monoclinic AgCuAlGaSe₂Te₂ (P2) (SL with (m, n) = (2, 2)) was studied in PET-OMat-S+D3(BJ) (machine-learned potential), where its K0 equals 56 GPa.
Within PET-MAD-S 1.6 (machine-learned potential), Rh2AlGa (R-3m) (2 + 2 superlattice) is found to have a K0 of 182 GPa.
Within SevenNet-0 (machine-learned potential), monoclinic ZnRuPt₃ (P2/c) (SL with (m, n) = (2, 2)) is found to have a K0 of 201 GPa.
Within PET-MAD-S 1.6 (machine-learned potential), orthorhombic HfV₂P (Cmcm) is found to have a K0 of 166 GPa.
Within HSE06+D3, orthorhombic silicon disulfide (Ibam) is found to have a K0 of 13 GPa.
Mg3Cd3SeSTe4 (Cm) (1 + 1 superlattice) was studied in PET-OMat-S (machine-learned potential), where its K0 equals 39 GPa.
trigonal MgYCuP₂ (P3m1) was studied in PET-OMAD-S (machine-learned potential), where its K0 equals 80 GPa.
Within PET-OMat-S (machine-learned potential), cubic FeCoPt₆ (Fm-3m) (SL with (m, n) = (1, 1)) is found to have a K0 of 185 GPa.